PdS6Br2 (P21/c) by vdW-DF-cx → net spin moment 0.00 μ_B/atom
Pr2Co2Si2I (P-4m2) by r2SCAN meta-GGA (remark: 4f moments left out) → net spin moment 0.00 μ_B/atom
BaPd(BO3)2 (R-3) by r2SCAN+rVV10 → net spin moment 0.00 μ_B/atom
CdAs2O6 (P-31m) by r2SCAN meta-GGA → net spin moment 0.00 μ_B/atom
CsNbO3 (R-3) by r2SCAN+rVV10 → net spin moment 0.00 μ_B/atom
NaYPo2 (P-3m1) by r2SCAN+rVV10 → net spin moment 0.00 μ_B/atom
cubic perovskite CsCaF3 (Pm-3m) by r2SCAN meta-GGA → net spin moment 0.00 μ_B/atom
LiZn2GaO4 (Pc) by r2SCAN meta-GGA → net spin moment 0.00 μ_B/atom
Ti2InB2 (P-6m2) by r2SCAN meta-GGA → net spin moment 0.00 μ_B/atom
Mg3MoO6 (R3) by r2SCAN+rVV10 → net spin moment 0.00 μ_B/atom
Na3B2H6(BH4) (Pm) by r2SCAN meta-GGA → net spin moment 0.00 μ_B/atom
tetragonal LiYO2 by r2SCAN meta-GGA → net spin moment 0.00 μ_B/atom
Pt5In12 (Cmmm) by DFT (PBE) → net spin moment 0.00 μ_B/atom
LaPt (Pmma) by r2SCAN+rVV10 → net spin moment 0.00 μ_B/atom
Ca2ScNbSb2 (P-4m2) by r2SCAN+rVV10 → net spin moment 0.00 μ_B/atom
GdY2Zn3 (P4/mmm) by r2SCAN meta-GGA → net spin moment 1.33 μ_B/atom